Calculated properties

Crystal & Symmetry & System & Functional & Remark & Result & experiment \\
\hline
C1 Si3 Sn1 & Imm2 & (010) slab, d_slab = 7.5 Å & DFT-PBEsol & - & calculated VBM–CBM gap 0.00 eV & - \\
Cd4 S2 Se1 Te1 & Cm & - & DFT-HSE06 & - & mean atomic volume 28.7 A^3/atom & - \\
Ga4 Rh1 & P-42_1c & (001) slab, d_slab = 6.5 Å & HSE12 & - & DOS near E_F (about ±0.2 eV) 0.389 states/eV per atom & - \\
Fe1 Hf1 O9 Ru1 Sr3 & P3m1 & - & DFT-r2SCAN & - & mean atomic volume 12.2 A^3/atom & - \\
Cr2 Mn1 & P-3m1 & (10-10) slab, d_slab = 10.2 Å & BLYP & - & DOS near E_F (about ±0.2 eV) 1.398 states/eV per atom & - \\
Cd1 S1 & R3m & (11-20) slab, d_slab = 8.2 Å & DFT-HSE06 & - & ionisation energy 6.70 eV & Cd1 S1 (P63mc): ionisation energy = 7.21 eV \\
Co2 Cu1 Sn4 & C2/m & - & DFT-r2SCAN & - & calculated VBM–CBM gap 0.00 eV & - \\
Ge2 Sn1 & Imma & (001) slab, slab thickness 6.0 Å, H-passivated & DFT-HSE06 & - & calculated E_g (direct) 1.365 eV & - \\
Br6 Tl2 Zr1 & C2/m & Pb substitutional on Tl, 1 out of 8 & DFT-HSE06 & - & calculated width of the largest electronic gap close to E_F 2.819 eV; calculated electronic gap between occupied and empty levels 0.655 eV; total magnetization of the cell 1 μB; maximum local spin moment 0.623 μB & - \\
Ag4 Cu1 & I4/mmm & neutral Ag vacancy (next to 8 Ag and 4 Cu), 25-site supercell, μ_Cu at the Cu-rich limit & rev-vdW-DF2 & doubtful: it includes the strain energy of another functional's geometry & E_f 1.12 eV & - \\
Hg1 Se6 Sn5 & C2/m & Pb substitutional on Sn (site 1 of 3), 1 out of 15 & DFT-r2SCAN & - & length of lattice vector a 7.313 Å; unit-cell parameter b 12.68 Å; unit cell dimension c 7.344 Å; average distance from the impurity site to the 6 nearest atoms 3.045 Å; volume change per atom 0.447 % & - \\
AgCu2Al & P4mm & - & SevenNet-0 (machine-learned potential) & doubtful: it relaxed to a cell whose proportions differ from the given one's by over 8% & min. optical phonon freq. at Γ (imag. as negative) 105.8 cm^-1 & - \\
Al1 C2 Si1 Ti4 & P-6m2 & (11-20) slab, d_slab = 6.1 Å & HSE12 & doubtful: it includes the strain energy of another functional's geometry & γ_surf 2.67 J m-2 & - \\
Au1 Ca1 & Cmcm & neutral Ca vacancy, 24-site supercell & OFR2 & - & DOS near E_F (about ±0.4 eV) 0.481 states/eV per atom & - \\
Ag4 Au1 & - & (10-11) thin film, t_film ≈ 10 Å, surface ∥ parent {733}_cubic, outermost Ag → Cu & DFT-HSE06 & - & WF 4.37 eV & - \\
HfTa2Pt2S10 & P-1 & neutral Hf interstitial, 30-atom cell, from the pure elements & vdW-DF2 & doubtful: it includes the strain energy of another functional's geometry & E_f -1.82 eV & - \\